the reaction SiCl3N(CH3)2* → SiCl2N(CH3)2* + Cl* on Ru/Si-terminated CsCl-type RuSi(110) was studied in harmonic transition-state theory on RPBE//rev-vdW-DF2, where its log10 of the backward rate constant in site⁻¹ s⁻¹ at 300 °C and unit coverages equals -1.0 and its log10 of the probability of reaction per surface impingement from the gas at 300 °C equals -20.6. the gas-phase ion-pair formation e⁻ + Ge(allyl)Cl3 → Ge(allyl)Cl2⁺ + Cl⁻ + e⁻ was studied in ωB97M-V//ωB97X-D3(BJ) (remark: not checked against measurements), where its thermochemical threshold at 0 K equals 7.89 eV. an isolated pair of neutral Mg and W atoms (lowest electronic state found, head-on collision, by centre-of-mass energy) was studied in scalar-relativistic r2SCAN (remark: not checked against measurements; lacks spin-orbit coupling, which matters here), where its turning-point distance for a collision energy of 1 eV equals 2.134 Å, its turning-point distance for a collision energy of 3 eV equals 1.945 Å, its turning-point distance for a collision energy of 10 eV equals 1.628 Å, its turning-point distance for a collision energy of 30 eV equals 1.313 Å and its turning-point distance for a collision energy of 100 eV equals 1.020 Å. the gas-phase dissociation 2-C4F8⁺ → CF3CFCCF3 + F⁺ (parent molecule: (E)-octafluoro-2-butene) was studied in ωB97M-V//ωB97X-D3(BJ) (remark: not checked against measurements), where its ΔE of dissociation at 0 K equals 11.86 eV. The reaction N-SiH2Cl* + NH2 → N-SiHCl* + NH3 (hydrogen abstraction by a radical; following N-H* + SiH2Cl2 → N-SiH2Cl* + HCl; the grafted Si is bonded to one NH of the surface) on β-Si<sub>3</sub>N<sub>4</sub>(0001) slab with 6.0 NH<sub>2</sub> and 6.0 NH surface sites per nm² (calculated in a cell of 1.50 square nanometers) was studied in HSE06-D3(BJ)//r2SCAN+rVV10 with a ωB97M-V cluster correction (remark: not checked against measurements), where its E<sub>act</sub> (adsorbed reactants → TS) equals 0.23 eV, its energy of the transition state with respect to the infinitely separated reactants equals 0.02 eV, its E<sub>a</sub>,rev (from adsorbed products) equals 1.01 eV and its overall barrier for reaction and desorption, taken as the largest uphill energy difference from any earlier to any later state equals 0.23 eV. An O atom (bonded to 4 In; 3.62 Å from the defect) at an O vacancy holding two H (charge 0; as two H on metals; the missing O was bonded to 3 In; nearest metals In at 1.9 Å, In at 2.1 Å, In at 2.1 Å, In at 3.7 Å and In at 3.7 Å) in amorphous In-Ga oxide (In:Ga = 3:1) was studied in HSE06 on r2SCAN geometries (remark: such values missed their lab check; a learned potential made the glass), where its nuclear quadrupole coupling constant C_Q of ¹⁷O equals 3.20 MHz. an orthorhombic (Pca2_1) Hf<sub>0.5</sub>Zr<sub>0.5</sub>O<sub>2</sub>(001) ferroelectric capacitor with Nb(110) electrodes at zero bias (single-domain ordered-alloy slab with 8 cation planes, bcc niobium strained to fit it, atomically abrupt interfaces, polarization measured from the cubic fluorite structure) was studied in RPBE on r2SCAN+rVV10 geometries (remark: not checked against measurements), where its out-of-plane E-field in the film (negative if depolarizing) equals -1.1 MV/cm. Within r2SCAN+rVV10, an isolated Cu adatom on Pd(100) (remark: this method missed its lab check on barriers; the slab's magnetism may be an artefact) is found to have a minimum activation energy for surface diffusion by hopping of 0.745 eV and an activation barrier for atomic exchange between the adatom and the surface layer of 0.861 eV. Within rev-vdW-DF2, the reaction CH2C(CH2)NC(CH2)N* → CH2C(CH2)N* + CH2CN* on Ni-terminated δ-Ni2Si(100) (axes b < a < c) is found to have a TS N···C distance (bond cleavage) of 2.06 Å, a magnitude of the TS imaginary frequency with the slab atoms held fixed of 282 cm^-1, a q<sub>ads</sub>(TS), net Bader charge of -2.02 e and a ZPE difference between transition state and initial state of -0.09 eV. Within CCSD(T)//PBE0-D3(BJ), the gas-phase reaction AlHCl2 → AlCl2 + H (remark: not checked against measurements) is found to have a reaction enthalpy for bond cleavage at 298 K of 353.7 kJ mol⁻¹. Within LC-ωPBE-D3(BJ)/SMD//B3LYP-D4, H<sub>3</sub>O⁺-promoted Si–N hydrolysis of the hydrogen-rich nitride or polysilazane cluster model SiH<sub>3</sub>-NHSiH<sub>3</sub> in water (extra explicit waters: 3, etchant: 1 M, mechanism: associative) (remark: this method missed its lab check; no saddle was found, so a constrained structure stands in for it) is found to have a ΔG‡(TS1) vs. separated reactants (Si–O formation, 25 °C) of 38.0 kJ mol⁻¹ and a ΔG‡ of the second TS (Si–N scission with H transfer, 25 °C) measured from the separated reactants of 34.3 kJ mol⁻¹. the dipolar dissociation (DD) channel e⁻ + LaI<sub>2</sub>(OH) → I⁻ + [LaI(OH)]⁺ + e⁻ (gas phase) was studied in CCSD(T)//ωB97X-D3(BJ) (remark: not checked against measurements), where its thermochemical threshold at 0 K equals 6.42 eV.